Simulation summary

| Compound | System | Method | Shortest P-O distance (center to ligand) [Å] | Longest P-O distance (center to ligand) [Å] | Smallest O-P-O angle [degrees] | Largest O-P-O angle [degrees] |
|---|---|---|---|---|---|---|
| gaseous P(OH)(OiPr)2⁺ | doublet, cation of: hydroxydiisopropoxyphosphine | ωB97X-D3(BJ) | 1.542 | 1.571 | 108 | 110 |